Computed values

Al2 As3 Ga1 in P3m1 | LAK | volume 24 Å³/atom